* Hf<sub>3</sub>Zr<sub>2</sub>S<sub>2</sub>Se<sub>8</sub> (Cm), isolated sheet, 1L: MACE-MPA-0+D3(BJ) (machine-learned potential) cleaving energy 0.4 J/m²
* WMo<sub>2</sub>Se<sub>2</sub>Te<sub>4</sub> (P3m1), S<sub>Te</sub> defect (site 2 of 4), 1 of 28 replaced: r²SCAN+rVV10 substitutional energy -1.2 eV
* Hf<sub>2</sub>TiS<sub>6</sub>, isolated sheet: r2SCAN electron affinity (EA) 5.5 eV
* RuNiCu (Imm2), (010) surface, 9.0 Å film: PBEsol density of states within about 0.2 eV of the Fermi energy 1.368 states/eV per atom, spin polarisation of the electronic states near the Fermi level -16.32 %, largest single-site spin moment (m<sub>max</sub>) 0.587 Bohr magnetons
* Sc2IrAl (Fm-3m), neutral Ir vacancy, 32-atom cell, from the pure elements: PBEsol formation energy 2.8 eV
* Si3GeSn2 (P3m1), Pb substituting for Si (site 5 of 6), 1 in 18: HSE06 density of states within about 0.4 eV of the Fermi energy 0.129 states/eV per atom
* ScRhAu<sub>2</sub> (P4/mmm), Hf<sub>Sc</sub> defect, 1 of 8 replaced: LDA (remark: doubtful: it includes the strain energy of another functional's geometry) substitutional energy 0.6 eV
* V<sub>5</sub>O<sub>12</sub> (P1), Ti<sub>V</sub> defect (site 5 of 5), Ti doping level: 10%: r2SCAN total spin magnetic moment of the cell 1 Bohr magnetons, largest single-site spin moment (m<sub>max</sub>) 0.619 Bohr magnetons
* Ta<sub>7</sub>Mo (P-1): HSE12s density of states within about 0.4 eV of the Fermi energy 1.019 states/eV per atom
* (100) ordered Ge<sub>0.8</sub>Si<sub>0.2</sub> surface (C2/m), 11.5 Å film with H-terminated surfaces: PBEsol surface energy referenced to the bulk and molecular H<sub>2</sub> 0.469 J/m²
* Ta<sub>2</sub>MnFe (P4/mmm): PBEsol (remark: without LO-TO splitting) top zone-centre optical mode 269 cm^-1
* GaPO<sub>2</sub>S<sub>2</sub> (P1), I<sub>S</sub> defect (site 1 of 2), 1 of 12 replaced: r2SCAN substitutional energy 2.0 eV
* Y<sub>2</sub>Ge<sub>3</sub> (C2/m): mBEEF density of states within about 0.4 eV of the Fermi energy 0.352 states/eV per atom
* Ag2BeI4(101) surface (I-42m, No. 121), 5.6 Å slab: PBEsol surface energy γ 0.1 J/m²
* TiTa2Se4 (C2/m), (010) surface, 8.5 Å film: HISS (remark: doubtful) computed band gap 0.5 eV
* (110) zinc-blende aluminium arsenide surface (F-43m), t<sub>film</sub> = 10.0 Å: SCAN (remark: doubtful: it includes the strain energy of another functional's geometry) surface energy γ 0.9 J/m²